{"formula": "zinc monoxide (ZnO)", "xc": "r²SCAN", "r2SCAN-calculated ε_inf": 4.37, "lab value": "electronic permittivity 3.73"}
{"formula": "cubic WFeSn", "sg": "F4̄3m", "xc": "r²SCAN", "r2SCAN-calculated ε_inf": 28.20}
{"formula": "monoclinic Tl₂LaSbS₄", "sg": "C2", "xc": "r²SCAN", "r2SCAN-calculated ε_inf": 8.98}
{"formula": "hexagonal francium hydride (FrH)", "sg": "P6₃/mmc", "xc": "r²SCAN", "r2SCAN-calculated ε_inf": 2.70}
{"formula": "trigonal HgAsP₃", "sg": "P3m1", "xc": "r²SCAN", "r2SCAN-calculated ε_inf": 12.72}
{"formula": "cubic CdGa₆As₄Se₄", "sg": "F4̄3m", "xc": "r²SCAN", "r2SCAN-calculated ε_inf": 10.18}
{"formula": "chalcopyrite copper aluminium disulphide", "xc": "r²SCAN", "r2SCAN-calculated ε_inf": 5.99}
{"formula": "ZnGeTeO6", "sg": "P321", "xc": "r²SCAN", "r2SCAN-calculated ε_inf": 4.35}
{"formula": "monoclinic HfNbONS₂", "sg": "P2₁", "xc": "r²SCAN", "r2SCAN-calculated ε_inf": 9.36}
{"formula": "monoclinic Mg₃Al₈Si₃P₁₄", "sg": "Pm", "xc": "r²SCAN", "r2SCAN-calculated ε_inf": 7.57}
{"formula": "chalcopyrite MgGeSb₂", "xc": "r²SCAN", "r2SCAN-calculated ε_inf": 13.01}
{"formula": "W3MoSe8", "sg": "P-6m2", "xc": "r²SCAN", "r2SCAN-calculated ε_inf": 12.37}